Computed values

(001)-oriented anatase TiO<sub>2</sub> after surface hydroxylation (4.7 × 10¹⁴ terminal OH groups/cm²), O atom (in C2H7O3Ti; bonded to H and Ti; accepting an H bond from O, donating an H bond to O) of the adsorbed product of the step O-Ti(OMe)3* + H2O → O-Ti(OH)(OMe)2* + MeOH (earlier: Ti(OMe)4 monomer binds at O-H and loses OMe as MeOH), surface coverage 0.78 nm⁻² | HSE06 ΔSCF on r2SCAN+rVV10 geometries (remark: its lab check passed, but had no case like this; the real surface's full reconstruction is left out; the product may have lower forms) | core-level O 1s binding energy (from the vacuum level of the adsorbate-free surface, calibrated to one measured line): 536.76 eV | core-level O 1s binding-energy shift (relative to the substrate's own line): 1.00 eV
hydroxylated monoclinic HfO<sub>2</sub>(001) surface (7.6 bridging OH/nm²), surface O atom (bonded to H and 2 Hf, and to Hf of the adsorbate; 0.2 Å above the adsorbate-free surface's top heavy atom) beside the adsorbed product of the step O-Hf(NMe2)3* + H2O → O-Hf(NMe2)2(OH)* + HNMe2 (earlier: Hf(NMe2)4 binds at O-H and loses NMe2 as HNMe2), surface coverage 0.95 nm⁻² | PBEsol ΔSCF on r2SCAN+rVV10 geometries (remark: its lab check passed, but had no case like this; the product may have lower forms) | core-level O 1s binding energy (from the vacuum level of the adsorbate-free surface, calibrated to one measured line): 537.09 eV | core-level O 1s binding-energy shift (relative to the substrate's own line): 1.68 eV
silanol-terminated SiO<sub>2</sub> (α-cristobalite, (101) face) with 4.9 single ≡Si–OH sites per nm², O atom (in H5O3Si2; bonded to H and O; accepting an H bond from O, donating an H bond to O) of the adsorbed product of the step O-SiH2(SiH3)* + O3 → O-SiH(SiH3)(OOOH)* (earlier: Si3H8 binds at O-H and loses SiH3 as SiH4), surface coverage 0.61 nm⁻² | HSE06 ΔSCF on r2SCAN+rVV10 geometries (remark: its lab check passed, but had no case like this; the product may have lower forms; less sure, as electrons probably drifted into a level that the hole pulls down) | core-level O 1s binding energy (from the vacuum level of the adsorbate-free surface, calibrated to one measured line): 539.50 eV | core-level O 1s binding-energy shift (relative to the substrate's own line): 1.55 eV
hydroxyl-covered (0001) face of alpha-Al<sub>2</sub>O<sub>3</sub> bearing 15.3 bridged OH groups per square nanometre, surface O atom (bonded to 2 Al, and to V of the adsorbate; accepting an H bond from O; 0.1 Å above the adsorbate-free surface's top heavy atom) beside the adsorbed product of the step O-H* + VO(OiPr)3 → O-VO(OiPr)2* + iPrOH, surface coverage 0.73 nm⁻² | PBEsol ΔSCF on r2SCAN+rVV10 geometries (remark: its lab check passed, but had no case like this; the product may have lower forms) | core-level O 1s binding energy (from the vacuum level of the adsorbate-free surface, calibrated to one measured line): 534.91 eV | core-level O 1s binding-energy shift (relative to the substrate's own line): 0.57 eV
monoclinic HfO2(010) between TiN(001) electrodes with 3.7 more O per nm², O atom (bonded to 3 Hf at 2.01 to 2.16 Å; 2.7 Å from the defect's centre; 4.1 Å into the monoclinic HfO2(010) from the electrode's outer plane) at H on O's site (2.0 Å into the monoclinic HfO2(010) from the electrode's outer plane) in a stack | LAK ΔSCF on r2SCAN geometries (remark: atoms' shifts narrowly missed their lab check; one small model of the interface; the oxide's binding energies are probably too high) | core-level O 1s binding energy (from the Fermi level, calibrated to one measured line): 530.80 eV
hydroxylated hexagonal La2O3(0001), with 10.0 OH per nm², surface O atom (bonded to H and 2 La, and to Zn of the adsorbate; level with the adsorbate-free surface's top heavy atom; one of 3 alike) beside the adsorbed product of the step O-H* + ZnEt2 → O-ZnEt* + C2H6, coverage 0.83 per nm² | PBEsol ΔSCF on r2SCAN+rVV10 geometries (remark: its lab check passed, but had no case like this; one of several forms of this termination; the surface is metastable, as it has a lower form; the product may have lower forms; a little less sure, as it converged slowly) | core-level O 1s binding energy (from the vacuum level of the adsorbate-free surface, calibrated to one measured line): 534.95 eV
hydroxylated monoclinic ZrO2(001), with 7.5 bridging OH per nm², O atom (in C5H7O2; bonded to C; accepting 2 H bonds from O) of reacted acetylacetone (enol) (split into C5H7O2 (on Zr) and H (on O)), coverage 0.93 per nm² | r2SCAN ΔSCF on r2SCAN+rVV10 geometries (remark: its lab check passed, but had no case like this; other products may be lower) | core-level O 1s binding energy (from the vacuum level of the adsorbate-free surface, calibrated to one measured line): 536.06 eV | core-level O 1s binding-energy shift (relative to the substrate's own line): 1.04 eV | initial-state part of the O 1s shift (relative to the substrate's own line): 0.06 eV | final-state (screening) part of the O 1s shift (relative to the substrate's own line): 0.98 eV